First-principles data

Q: What does r2SCAN ΔSCF on r2SCAN+rVV10 geometries give for a surface Ga atom (bonded to 4 O, and to S of the adsorbate; 2.4 Å below the adsorbate-free surface's top heavy atom) beside intact adsorbed EtSH on amorphous InGaZnO4 surface at a coverage of 6.9 OH per nm² (adsorbate coverage of 0.86 per nm²) (remark: its lab check passed, but had no case like this; one small patch, and a learned potential made the glass; the surface is metastable, as it has a lower form; its calibration, in a metal, may not carry over)?
A: The gallium 2p3/2 ionisation energy referred to the adsorbate-free surface's vacuum level after calibration against a single measured line is 1122.18 eV.